First-principles data

- near-interface C dangling bond backed by three Si, SiO2 on the polar faces of 4H-SiC, model 2, 0.9 Å from the SiO2/4H-SiC(000-1) C-face interface (interface 2), on the 4H-SiC side: HISS (remark: one site in one model; shallow levels aren't counted) trap charge state in equilibrium with EF at Ev of 4H-SiC 0.00 e, q(EF = EC), 4H-SiC -1 e